Computed values

Calculations on the reaction SiHF2* → SiHF* + F* on Mo(111) with harmonic transition-state theory on rev-vdW-DF2 (remark: this method missed its lab check on barriers) yield a log10 of the forward rate constant in s⁻¹ (200 °C) of 9.1, a log10 of the forward rate constant in s⁻¹ (300 °C) of 9.8, a log10 of the forward rate constant in s⁻¹ (400 °C) of 10.4 and a log10 of the backward rate constant in s⁻¹ (300 °C, per site at unit coverages) of 8.1. With TASK, we obtain for a vacant O site near the interface of orthorhombic-phase Hf0.5Zr0.5O2(100) on amorphous SiO2 (3.3 Å into the amorphous SiO2 from interface 2, at a site bonded to 2 Si) (remark: one site in one model; the same calculation in HSE06 missed its lab check) an effective correlation energy U (charge +1) of -1.06 eV. Calculations on a Hf atom (in C6H15HfO3; bonded to 3 O, and to 2 O of the surface) of the adsorbed product of the step O-H* + Hf(OEt)4 → O-Hf(OEt)3* + EtOH on silanol-terminated SiO2 (α-cristobalite, (101) face) with 4.9 single ≡Si–OH sites per nm² (coverage 0.61 per nm²) with r²SCAN on r²SCAN+rVV10 geometries (remark: the product may have lower forms) yield a Bader charge of Hf (ground state) of 2.59 e, a Bader charge of Hf (with the core hole, counting its charge) of 2.74 e and an adsorbate's gain of Bader electrons with the core hole (which overstates the charge transfer) of 0.25. Calculations on Zr_{Al} in alpha-Al2O3 (charge 0, spin 1/2, about C1 symmetry, nucleus: Al with 6 O at 1.80 to 2.00 Å, 3.25 Å from the atom with the most spin) with PBEsol on HSE06 geometries (remark: the isotropic part lacks core polarization) yield an isotropic ²⁷Al hyperfine coupling a of 18.2 MHz and an axial ²⁷Al hyperfine coupling b (A∥ = a + 2b) of 0.85 MHz.